crystal	symmetry	case	theory	remark	energy of substitution [eV]
marcasite-type NiSb₂	-	Pb substitutional on Sb (Pb_Sb), 1-in-16 replacement	MS2	doubtful: it includes the strain energy of another functional's geometry	0.50
Si₈C₅Ge₃	P-4	Sb substitutional on Ge (Sb_Ge) (site 1 of 2), 1-in-6 replacement	DFT (PBE)	doubtful: it includes the strain energy of another functional's geometry	1.54
TaSiC₂	P6₃mc	P substitutional on C (P_C) (next to 3 Si and 1 Ta), 1-in-16 replacement	RPBE	doubtful: it includes the strain energy of another functional's geometry	0.04
Ag₂Ga₂TeSe₃	Fmm2	Mg substitutional on Ga (Mg_Ga), 1-in-8 replacement	r2SCAN meta-GGA	-	-0.96
ordered Nb₀.₅Ta₀.₅Al₃	Cmmm	Cd substitutional on Al (Cd_Al) (site 2 of 3), 1-in-24 replacement	PET-OMat-S (machine-learned potential)	-	1.13
AgIn3	P63/mmc	Ni substituting for Ag, 1 in 6	DFT (PBE)	doubtful: it includes the strain energy of another functional's geometry	0.23
SiC	P3m1	P substituting for C (site 4 of 5), 1 in 20	SevenNet-l3i5 (machine-learned potential)	-	1.52
Mo₄S₆SeTe	Pm	Br substitutional on S (Br_S) (site 5 of 6), 1-in-12 replacement	PBE+D3(BJ)	-	1.41
SiGe	P3m1	Sb substituting for Si, 1 in 18	DFT (PBE)	doubtful	0.76
Cu₂ZnSnS₄	I-4	In substitutional on Sn (In_Sn), 1-in-4 replacement	DFT (PBEsol)	-	-0.24
Hf₅Sb₄	P6₃/mcm	W substitutional on Hf (W_Hf) (14-fold site), 1-in-20 replacement	PET-OMAD-S (machine-learned potential)	-	2.36
Ti₂HfCN₂	P3m1	Zr substitutional on Hf (Zr_Hf), 1-in-4 replacement	DFT (PBEsol)	-	0.25